Simulation summary

## the gas-phase dissociation Te(OH)(OiPr) → Te(OiPr) + OH
ωB97M-V//ωB97X-D3(BJ) results
remark: not checked against measurements
bond dissociation energy at 0 K: 2.82 eV

## gas-phase dissociation AuMe2 → AuMe + CH3
PBE0-D3(BJ)//ωB97X-D3(BJ) results
remark: not checked against measurements
bond dissociation energy at 0 K: 1.12 eV